Calculated properties

At the DFT (PBEsol) level, InGa4Sb5 (R3m) (+2.4% biaxial strain in the (0001) plane, other dimensions held) shows a wavenumber of the lowest-lying optical phonon at the Brillouin zone centre (negative if imaginary) of 29.19 cm^-1. At the RS-DDH level, Pb2Ge2STe3 (R3m) (biaxially strained by +3.6% in the (0001) plane) shows a theoretical energy band gap of 0.90 eV. At the rVV10 level, CaTc2O8 (P-3m1) shows an electron band mass of 1.85 m_0. According to PET-OMAD-S (machine-learned potential), CsK3Cu3Ag (Pmm2) has a ΔE_f of 0.35 eV/atom. According to DFT (PBEsol), MgCd2Se2Te (Imm2) has a max. Γ phonon freq. (computed cell) of 278.6 cm^-1. According to SG4, NbAuLi (Cmme) (at a pressure of 9 GPa) has a density of states N(E) averaged over approximately E_F ± 0.2 eV of 0.506 states/eV per atom. According to r²SCAN+rVV10, Mg3NiO4 (Pm-3m) (uniaxial strain ∥ [110]: -1.5%) has a highest spin moment of any atom of 1.566 Bohr magnetons, a strain energy per atom of 2.133 meV per atom and a uniaxial stress (tension positive) of -5.044 GPa. At the r2SCAN meta-GGA level, Ca3As2P (P-62m) shows a unit-cell edge length a of 7.780 Å, a c-axis lattice parameter of 5.848 Å, a theoretical density of 3.262 g cm⁻³, an average nearest-neighbour interatomic distance of 2.705 Å, a minimum first-shell coordination distance d_min of As of 2.543 Å and a d_max from As to its first coordination shell of 2.543 Å.